formula, space group, case, functional, remark, result, lab value
D019 trititanium aluminide, -, "iridium-on-aluminum substitution, sublattice concentration 1/6", rSCAN, doubtful: it includes the strain energy of another functional's geometry, substitution energy -0.05 eV, -
In4AlP3Sb2, "I-4m2, no. 119", -, BEEF-vdW, doubtful: the gap is so narrow that the bands may be inverted, hole eff. mass (directional harmonic avg.) 0.080 mₑ, -
plutonium germanide PuGe3, "P4/mmm, no. 123", "tungsten-on-plutonium substitution, sublattice concentration 1/8", DFT-PBEsol, -, substitution energy 4.78 eV, -
gold antimonide Au2Sb, "P63/mmc, no. 194", "(11-20) slab, film thickness 10.4 Å", DFT-HSE06, doubtful, DOS within ~0.2 eV of E_F 0.463 states/eV per atom, -
Ti6Ru5Ir, Immm, "(001) surface, 6.5 Å film", MACE-MPA-0 (machine-learned potential), -, surface energy per unit area 2.35 J m-2, -
BaPdI4O12, "P1, no. 1", "tin-on-iodine substitution (site 3 of 4), 12.5% Sn-doped", PBEsol+DMFT, -, maximum long-time d-shell magnetic moment in the paramagnetic phase 0.972 Bohr magnetons; maximum equal-time d-shell moment 1.271 Bohr magnetons, -
Zr-Cd compound ZrCd, "P4/nmm, no. 129", "(110) slab, film thickness 8.7 Å", DFT-PBEsol, -, calculated band gap E_g 0.00 eV, -
Sn3GeS2Se6, "P3m1, no. 156", "neutral selenium vacancy (site 6 of 6), vs. pure elements, 36 atoms/cell", HSE06+D3(BJ), doubtful: it includes the strain energy of another functional's geometry, formation enthalpy 0.52 eV, -
zirconium tungsten titanium telluride Zr2WTiTe8, "C2/m, no. 12", "2D sheet, 2-layer slab", DFT-HSE06, -, calculated band gap E_g 0.00 eV, -
LaTiPO, "P4/nmm, no. 129", "selenium-on-phosphorus substitution, sublattice concentration 1/8", DFT-r2SCAN, -, a-axis lattice constant 4.091 Å; lattice constant c 9.027 Å; average of the 4 shortest interatomic distances from the doping site 2.608 Å; change in average atomic volume 0.055 %, -
MgScNiCu, F-43m, "Zr substituting for Sc, 1 in 8", DFT-HSE06, -, substitution energy 0.20 eV, -
Zr-Nb-Fe compound Zr2Nb3Fe, "R-3m, no. 166", "ruthenium-on-iron substitution, sublattice concentration 1/4", r²SCAN+rVV10, -, DOS within ~0.4 eV of E_F 0.852 states/eV per atom, -
manganese rhenium oxide Mn3ReO6, "P21/c, no. 14", "(010) slab, film thickness 10.5 Å", DFT-r2SCAN, not the ground state; doubtful, E_vac − E_VBM 5.06 eV, -
lanthanum nickel germanide La3Ni3Ge2, "Cmcm, no. 63", -, BEEF-vdW, -, DOS within ~0.4 eV of E_F 0.812 states/eV per atom, -
Pd8Zn2P, P4/mmm, "neutral Zn vacancy, 44-atom cell, from the pure elements", DFT-HSE06, doubtful: it includes the strain energy of another functional's geometry, formation enthalpy 2.99 eV, -
La-Pd-Cu-Al compound La2PdCu3Al4, "P-4m2, no. 115", -, r²SCAN+SOC, -, DOS within ~0.4 eV of E_F 0.614 states/eV per atom, -
La7Bi2SbN2, I4/mmm, "Fe substituting for Bi, 1 in 4", DFT-r2SCAN, -, DOS within ~0.4 eV of E_F 0.730 states/eV per atom; spin polarisation in the vicinity of the Fermi level -4.44 %; M_tot per cell 2.881 Bohr magnetons; maximum site-projected spin moment 3.162 Bohr magnetons, -
PbCdSn2Se4, Pm, "neutral Sn interstitial, 32-atom cell, from the pure elements", r²SCAN+rVV10, "doubtful: the cells may differ in a second way, such as a distortion that only some of them made, so their differences needn't come from the stated change", formation enthalpy 1.21 eV, -
Mg-Zr-Pt compound MgZr2Pt, "P4mm, no. 99", "(110) slab, film thickness 4.7 Å", mBEEF, -, work function φ 3.72 eV, -
ordered Sn0.5Ge0.2Si0.3, "Imm2, no. 44", "neutral tin on the germanium site (site 2 of 2), vs. pure elements, 30 atoms/cell", DFT-HSE06, doubtful: it includes the strain energy of another functional's geometry, formation enthalpy 0.01 eV, -
ordered In0.2Ga0.8As, "Cm, no. 8", "neutral arsenic vacancy (site 3 of 5), vs. pure elements, 30 atoms/cell", DFT-PBEsol, doubtful, formation enthalpy 2.94 eV, -
manganese titanium sulfide Mn2TiS4, "C2/m, no. 12", -, DFT-r2SCAN, -, DOS within ~0.2 eV of E_F 0.441 states/eV per atom; spin polarisation in the vicinity of the Fermi level 25.97 %; maximum site-projected spin moment 3.490 Bohr magnetons, -
Mg2Cd2S3Te, "R3m, no. 160", -, DFT-PBEsol, -, volume per atom 26.0 Å3/atom, -
Nb-Rh-Ni compound NbRhNi, "Amm2, no. 38", "(010) slab, film thickness 7.2 Å", mBEEF, -, DOS within ~0.2 eV of E_F 0.920 states/eV per atom, -
tin(IV) sulfide, "I-42d, no. 122", -, DFT-HSE06, -, calculated band gap E_g 3.14 eV, SnS2 (P-3m1): band gap 2.2 eV (n-type)
Hf3SSe2Te3, R3, "sheet, 2 layers", r²SCAN+D3(BJ), -, E_vac − E_VBM 4.89 eV, -
Sr-Pd-Zn-Ga compound SrPd2ZnGa, "I-4m2, no. 119", "neutral palladium vacancy, calculated in a cell of 25 atoms", optB88-vdW, -, DOS within ~0.4 eV of E_F 0.450 states/eV per atom, -
Nb-Ir compound Nb5Ir7, "Pmm2, no. 25", "neutral iridium vacancy (site 3 of 5), in the iridium-rich limit, using a cell of 24 atoms", DFT-HSE06, doubtful: it includes the strain energy of another functional's geometry, formation enthalpy 2.86 eV, -
Co-Cu-Al compound CoCu2Al4, "Cm, no. 8", -, MACE-MPA-0 (machine-learned potential), without LO-TO splitting, ω_max(Γ) 339 1/cm, -
U-W compound U2W, "I4/mmm, no. 139", "(100) slab, film thickness 6.8 Å", DFT-HSE06, -, DOS within ~0.2 eV of E_F 1.372 states/eV per atom, -
ZrGeSSe3, "Cmc21, no. 36", -, HSE06+D3, -, calculated band gap E_g 1.37 eV, -
MnSbSe2Br, Pnma, "(010) surface, 7.9 Å film", DFT-r2SCAN, not the ground state, E_vac − E_VBM 5.51 eV, -